When VBiS4 in P-6m2 is calculated with DFT-PBE (remark: doubtful: it includes the strain energy of another functional's geometry), the formation enthalpy is -0.17 eV atom⁻¹.

When Au4BaAs2 in R-3m is calculated with MACE-MPA-0 (machine-learned potential) (remark: without LO-TO splitting), the highest phonon wavenumber at q = 0 (without LO–TO splitting) is 123 1/cm.

When AlGaP2 in Pmn21 is calculated with GFN1-xTB (tight binding), the Voigt–Reuss–Hill shear modulus is 36.34 GPa, the polycrystalline Young's modulus (Hill) is 92.72 GPa, the Hill-averaged Poisson ratio is 0.276, the HV (empirical estimate) is 5.487 GPa, the longitudinal sound speed in the polycrystalline material is 6.250 km s⁻¹ and the transverse elastic wave velocity in the polycrystal is 3.478 km s⁻¹.

We ran DFT-PBEsol on TiHfC in R3m (ε_biax = +1.5% in the (10-10) plane) and found that its DOS near EF (about ±0.2 eV) is 0.601 states/eV per atom, its average vF is 3.132 10⁵ m/s, its energy difference ΔE with respect to the unstrained lattice is 5.166 meV per atom and its average in-plane stress (tensile positive) is 4.180 GPa.

We ran DFT-PBEsol on GaIn3O6 in R3 (ε_biax = +0.8% in the (10-10) plane) and found that its cell volume per atom is 12.1 Å^3/atom.

When Ge2SSe in Pmn21 is calculated with rev-vdW-DF2, the lattice parameter a is 3.786 Å, the length of lattice vector b is 10.77 Å, the c is 4.353 Å, the theoretical density is 4.796 g cm⁻³, the nearest-neighbor distance averaged over all atoms is 2.515 Å and the smallest first-neighbour distance of selenium is 2.583 Å.

When Ga4AsSb3 in Cm (under 1 GPa) is calculated with DFT-r2SCAN, the lattice parameter a is 14.02 Å, the length of lattice vector b is 4.239 Å, the c is 7.329 Å, the theoretical density is 5.568 g cm⁻³, the nearest-neighbor distance averaged over all atoms is 2.543 Å and the smallest first-neighbour distance of arsenic is 2.454 Å.

We ran rev-vdW-DF2 on GeSi5N8 in Pm (-1% biaxial strain in the (010) plane) and found that its directional harmonic mean hole mass ⟨1/mh*⟩⁻¹ is 1.011 m0.

We ran GFN1-xTB (tight binding) on Bi3Te2Se in P3m1 (+0.5% biaxial strain in the (0001) plane) and found that its energy difference ΔE with respect to the unstrained lattice is 0.249 meV per atom and its average in-plane stress (tensile positive) is 0.267 GPa.

We ran PBE+D4 on AlGa5N2P4 in Cm (-3% [010] uniaxial strain, lateral dimensions fixed) and found that its computed smallest direct gap is 0.185 eV.

When K3P in P63/mmc is calculated with CHGNet 0.3.0+D3(BJ) (machine-learned potential), the lowest ω_opt(Γ) (< 0 if imaginary) is 35.27 1/cm.

We ran DFT (LDA) on WNbTe4 in P-6m2 and found that its DOS near EF (about ±0.2 eV) is 0.576 states/eV per atom.